With DD-RSH-CAM, we obtain for In substituting for Al in Ga3AlNP3 in Pmm2 (1 in 4) a calculated largest gap near E$_F$ of 1.498 eV and a calculated gap between the highest occupied and lowest unoccupied levels of 1.498 eV.

Calculations on the $\mathrm{S_{Se}}$ defect (site 2 of 3) in HgZn$_5$Se$_3$Te$_3$ in P3m1, #156 (1 in 12) with PBEsol yield a calculated largest gap near E$_F$ of 0.261 eV and a calculated gap between the highest occupied and lowest unoccupied levels of 0.261 eV.